DFT results

r2SCAN-D4//ωB97X-D3(BJ) run on gaseous SiCl3(StBu), name: (tert-butanethiolato)trichlorosilane (remark: not checked against measurements) finished: ionization energy without geometry relaxation = 9.14 eV, adiabatic ionization energy (AIE) = 8.78 eV, adiabatic EA (anion relaxes to weakly associated fragments) = 1.34 eV, vertical detachment energy (VDE) of the anion as a loosely bound fragment complex = 3.54 eV
PBE0-D3(BJ)//ωB97X-D3(BJ) run on gaseous Zn(NEtMe)2, name: bis(ethylmethylamido)zinc (remark: not checked against measurements) finished: ionization energy without geometry relaxation = 7.17 eV, adiabatic ionization energy (AIE) = 6.81 eV
B2GP-PLYP-D3(BJ)//ωB97X-D3(BJ) run on gaseous OsH3, name: osmium trihydride (remark: not checked against measurements) finished: ionization energy without geometry relaxation = 8.70 eV, adiabatic ionization energy (AIE) = 8.43 eV, vertical electron affinity (VEA) = 0.87 eV
CCSD(T)//ωB97X-D3(BJ) run on gaseous PI3, name: phosphorus triiodide finished: ionization energy without geometry relaxation = 8.93 eV
B2GP-PLYP-D3(BJ)//ωB97X-D3(BJ) run on gaseous OsH2, name: osmium dihydride (remark: not checked against measurements) finished: ionization energy without geometry relaxation = 8.38 eV, adiabatic ionization energy (AIE) = 8.33 eV, adiabatic electron affinity Eea = 1.34 eV, vertical detachment energy (VDE) of the anion = 2.11 eV
CCSD(T)//ωB97X-D3(BJ) run on gaseous InMe2(OMe), name: methoxodimethylindium (remark: not checked against measurements) finished: ionization energy without geometry relaxation = 9.25 eV, adiabatic ionization energy (AIE) = 8.41 eV, adiabatic electron affinity Eea = 0.52 eV, vertical detachment energy (VDE) of the anion = 1.35 eV
CCSD(T)//ωB97X-D3(BJ) run on gaseous AsH2(OSiMe3), name: (trimethylsiloxy)arsine (remark: not checked against measurements) finished: ionization energy without geometry relaxation = 9.82 eV, adiabatic ionization energy (AIE) = 8.84 eV, adiabatic electron affinity Eea = 0.03 eV, vertical detachment energy (VDE) of the anion = 1.87 eV
CCSD(T)//ωB97X-D3(BJ) run on gaseous B(NH3), name: ammineboron (remark: not checked against measurements; the neutral has a lower form) finished: ionization energy without geometry relaxation = 5.86 eV, adiabatic ionization energy (AIE) = 5.80 eV, adiabatic EA (anion relaxes to weakly associated fragments) = 3.66 eV
PBE0-D3(BJ)//ωB97X-D3(BJ) run on gaseous TiCl2I, name: dichloroiodotitanium finished: ionization energy without geometry relaxation = 8.89 eV
B2GP-PLYP-D3(BJ)//ωB97X-D3(BJ) run on gaseous AlF2Br, name: bromodifluoroaluminium finished: ionization energy without geometry relaxation = 11.77 eV, adiabatic ionization energy (AIE) = 11.24 eV
r2SCAN-D4//ωB97X-D3(BJ) run on gaseous TeO(OH), name: hydroxooxotellurium (remark: not checked against measurements) finished: ionization energy without geometry relaxation = 8.77 eV, adiabatic ionization energy (AIE) = 8.75 eV, vertical electron affinity (VEA) = 1.20 eV, adiabatic electron affinity Eea = 1.52 eV, vertical detachment energy (VDE) of the anion = 1.60 eV
CCSD(T)//ωB97X-D3(BJ) run on gaseous VF3, name: vanadium trifluoride (remark: not checked against measurements; a large triples correction) finished: ionization energy without geometry relaxation = 10.49 eV, adiabatic ionization energy (AIE) = 10.11 eV